{"formula": "diamond cubic Si", "sg": "Fd-3m", "case": "In on Si's site next to a vacancy of Si, charge -2, spin 1/2, about C2h symmetry, nucleus: Si with 4 Si at 2.35 to 2.36 Å, 3.91 Å from the atom with the most spin, mean of 4 alike", "xc": "HSE", "remark": "the isotropic part lacks core polarization", "isotropic ²⁹Si hyperfine coupling a [MHz]": -9.27, "axial ²⁹Si hyperfine coupling b (A∥ = a + 2b) [MHz]": -1.93}
{"formula": "beta-Si3N4", "case": "Si_{N}–V_{N}, charge +1, spin 1/2, on the N site with 3 Si at a mean 1.73 Å and the N site with 3 Si at a mean 1.74 Å, about C1 symmetry, nucleus: Si with 1 N at 1.94 Å and 3 Si at 2.17 to 2.22 Å, part of the defect, 3.6 Å from the atom with the most spin", "xc": "HSE", "remark": "the isotropic part lacks core polarization", "isotropic ²⁹Si hyperfine coupling a [MHz]": 11.2, "axial ²⁹Si hyperfine coupling b (A∥ = a + 2b) [MHz]": 1.00}
{"formula": "4H-SiC", "sg": "P63mc", "case": "O on C's site next to a vacancy of Si, 4H polytype, charge +1, spin 3/2, on the hexagonal site of C and the quasi-cubic site of Si, about Cs symmetry, nucleus: Si with 4 C at 1.83 to 1.89 Å, 1.83 Å from the atom with the most spin, mean of 2 alike", "xc": "HSE", "remark": "a state with opposed spins is lower; not HSE06's ground state; the isotropic part lacks core polarization", "isotropic ²⁹Si hyperfine coupling a [MHz]": 11.3, "axial ²⁹Si hyperfine coupling b (A∥ = a + 2b) [MHz]": 0.20}
{"formula": "monoclinic Ga2O3", "case": "Si_{Ga}–O_{i}, charge 0, spin 1/2, on the Ga site with 4 O at a mean 1.84 Å, about C1 symmetry, nucleus: Si with 5 O at 1.69 to 1.76 Å, part of the defect, 1.7 Å from the atom with the most spin", "xc": "r2SCAN on HSE06 geometries", "remark": "this charge is never the stable one; the isotropic part lacks core polarization", "isotropic ²⁹Si hyperfine coupling a [MHz]": 33.0, "axial ²⁹Si hyperfine coupling b (A∥ = a + 2b) [MHz]": -1.25}
{"formula": "quartz (SiO2)", "sg": "No. 154", "case": "C_{Si}–C_{Si}, charge +1, spin 1/2, about C1 symmetry, nucleus: Si with 4 O at 1.61 Å, 4.11 Å from the atom with the most spin", "xc": "PBEsol on HSE06 geometries", "remark": "the isotropic part lacks core polarization", "isotropic ²⁹Si hyperfine coupling a [MHz]": -1.58, "axial ²⁹Si hyperfine coupling b (A∥ = a + 2b) [MHz]": -0.50}
{"formula": "Si2N2O", "sg": "Cmc21", "case": "vacancy of Si, charge -1, spin 1/2, about C1 symmetry, nucleus: Si with 2 O at 1.66 to 1.81 Å and 3 N at 1.81 to 2.01 Å, part of the defect, 3.55 Å from the atom with the most spin", "xc": "HSE", "remark": "this charge is never the stable one; the isotropic part lacks core polarization", "isotropic ²⁹Si hyperfine coupling a [MHz]": 0.35, "axial ²⁹Si hyperfine coupling b (A∥ = a + 2b) [MHz]": -0.31}
{"formula": "zinc-blende SiGe", "sg": "F-43m", "case": "vacancy of Si, an ordered alloy, charge +1, spin 1/2, about C3v symmetry, nucleus: Si with 4 Ge at 2.40 to 2.41 Å, 9.82 Å from the atom with the most spin, mean of 3 alike", "xc": "r2SCAN on HSE06 geometries", "remark": "sensitive to the k-mesh; rough, as it's sensitive to the k-mesh; the isotropic part lacks core polarization", "isotropic ²⁹Si hyperfine coupling a [MHz]": -3.26, "axial ²⁹Si hyperfine coupling b (A∥ = a + 2b) [MHz]": -0.92}